Simulation summary

r²SCAN+rVV10 run on B2H6 adsorbed on amorphous InGaZnO4 with 6.9 OH per nm², coverage 0.86 per nm², intact (remark: one small patch, and a learned potential made the glass; the surface is metastable, as it has a lower form; at best metastable, as a reacted form is lower in r2SCAN+rVV10) finished: E_def(surface) = 0.02 eV, energy cost of distorting the adsorbate from its free geometry to its adsorbed geometry = 0.01 eV, interaction energy (E_int) of the distorted fragments, adsorbate and surface = -0.47 eV, nonlocal correlation contribution to the adsorption energy (dispersion) = -0.21 eV
harmonic transition-state theory on optB88-vdW//rev-vdW-DF2 run on reaction HCl* → Cl* + H* on Si-terminated tetragonal MoSi2(112) precovered with 4.8 Cl per nm², slab cell with a surface area of 1.24 nm² (remark: the same calculation in rev-vdW-DF2 missed its lab check on clean surfaces' barriers; the surface itself rearranges; the layer rearranges into a higher form than its reference, and a lower one may exist) finished: log10 of the forward rate coefficient in s⁻¹ at 200 °C = 7.6, log10 of the forward rate coefficient in s⁻¹ at 300 °C = 8.4, log10 of the forward rate coefficient in s⁻¹ at 400 °C = 9.1, base-10 logarithm of the per-site reverse rate constant in s⁻¹ at 300 °C and unit coverages = 0.8, common logarithm of the reaction probability per surface collision from the gas phase at 300 °C, layer blocking not included = -4.2
HISS run on monoclinic HfO2, substitutional Bi on the Hf site (Bi_Hf), total magnetic moment 1 μB for q = 0 and 0 μB for q = -1 (remark: one charge is never the lowest (negative U); such values missed their lab check) finished: E(q = 0, Req of q = -1) − E(q = 0, Req of q = 0) = 1.00 eV, Huang–Rhys factor S for relaxation in charge state 0 from the geometry of charge state -1 = 17, effective phonon energy at charge 0, 0/-1 configuration coordinate = 53 meV, E(q = -1, Req of q = 0) − E(q = -1, Req of q = -1) = 1.09 eV, Huang–Rhys factor S for relaxation in charge state -1 from the geometry of charge state 0 = 19, effective phonon energy at charge -1, 0/-1 configuration coordinate = 53 meV
LDA on r²SCAN geometries run on ZnSe (F-43m), antiphase boundary on (110), after sliding sideways from the ideal structure, under 2% compressive biaxial strain in the plane (remark: not checked against measurements) finished: fault energy per unit area = 1899 mJ/m²
r²SCAN on r²SCAN+rVV10 geometries run on (2×1)-reconstructed Si(100) surface with one Si–OH and one Si–H per dimer, all Si–OH on the same side of the row, C atom (in C2H6Al; bonded to 3 H and Al; one of 2 alike) of reacted AlMe3 (split into C2H7AlO (with OH from the slab, on O) and CH3 (on Si)), areal coverage of 0.85 per square nanometer (remark: other products may be lower) finished: Q_Bader of C (ground state) = -0.60 e, QTAIM charge of C in the presence of the core hole, including the hole's charge = -1.34 e, adsorbate Bader electron gain in the core-hole state (overstates charge transfer) = 0.14, highest minus lowest initial-state C 1s core-level shift (CLS) among like atoms = 0.30 eV
PBEsol ΔSCF on r²SCAN geometries run on α-quartz SiO2 (P3221), Hg on Si's site, charge -2, atom: O with 1 Si at 1.56 Å and 1 Hg at 2.25 Å, 2.2 Å from the defect (remark: such values missed their lab check) finished: O 1s binding energy shift with respect to the pristine bulk = -4.59 eV
r²SCAN run on TiNi2Cu (Pmmn, #59), axes labelled so that a is shorter than b (remark: not checked against measurements) finished: SF, summed over both spins = 26.0 Å⁻², average Fermi velocity = 4.28 ×10⁵ m/s, density of states at the Fermi level = 0.503 states/(eV atom)
transition-state theory on rev-vdW-DF2//r²SCAN+rVV10 run on bare ruthenium(0001), reaction HfI4 → HfI3* + I* at a full inhibitor layer of ethanol (bound by EtOH → C2H5O* + ½ H2; 5.7 per nm²), cell footprint 1.57 nm², gas pressure set to 10 Pa (remark: not checked against measurements; a product has no bond to the surface, and might desorb; from a constrained structure, not a true saddle; includes a rearrangement of the surface; other bonds change too; the inhibitors move aside, over an unknown barrier; the top may be a constrained point on the way into the layer; with estimated vibrations) finished: log10 of the rate constant of the reverse reaction in s⁻¹ at 250 °C = -28.2